- SrGd2O4 [Fd-3m]: r²SCAN and HSE06 ε_inf 3.42, ionic part of the relative permittivity 11.5, refractive index 1.85, double refraction 0.000, R (below E_g) 0.089, electronic contribution to the polarizability 13.0 Å³ per formula unit
- Ba₃B₆O₁₁(OH)₂ [Pc]: r²SCAN (remark: without LO-TO splitting) ω_max(Γ) 3432 1/cm
- CaAl2Si2-type BaCd₂As₂ [P3̄m1]: r²SCAN+rVV10 and r²SCAN strongest infrared line wavenumber 156 1/cm, maximum IR mode intensity 866 km/mol, summed IR intensity ΣI_IR 1353 km/mol, highest polar LO phonon frequency 194 1/cm
- KY₂CuS₄ [Cmcm]: r²SCAN E_hull 0.0 meV atom⁻¹, cohesive energy (E_coh) 5.03 eV atom⁻¹, density ρ 3.73 g/cm3